Computed values

compound, system, functional, remark, result
vacant Si site near the boundary between Al₂O₃ and a Si(001) substrate, "8.6 Å into the Si from interface 2, the lower (001) face of Si against Al2O3, at a site bonded to 4 Si", TASK, one site in one model; a nearby site is lower; a lower state of another sort isn't counted; not converged with the cell's size; the same calculation in HSE06 missed its lab check, "disproportionation energy U_eff for 2 D^q → D^(q+1) + D^(q−1), q = -2 0.61 eV"
oxygen interstitial near the heterointerface of an amorphous Al₂O₃ film on amorphous InGaZnO₄, "1.5 Å into the amorphous InGaZnO₄ layer from interface #2, charge-0 geometry bonded to 1 Al + 1 O, charge--2 geometry bonded to 1 Al + 2 In", TASK, one site in one model; includes a wider rearrangement of the stack; not converged with the cell's size; the same calculation in HSE06 missed its lab check, "disproportionation energy U_eff for 2 D^q → D^(q+1) + D^(q−1), q = -1 -0.21 eV"